Computed values

1. t-Hf₀.₅Zr₀.₅O₂ (001) slab in vacuum (P42/nmc, 6 cation layers), indexed on a 3.6 × 3.6 × 5.2 Å cell, Hf and Zr in alternate planes, with 1 H2O taken up on each face per 26 Å² cell: r²SCAN on r²SCAN+rVV10 geometries (remark: the same calculation in r2SCAN+rVV10 missed its lab check; the film left that phase as it relaxed, and what it became depends on the search) adsorption energy per H₂O relative to the bare film (negative if favorable) -1.996 eV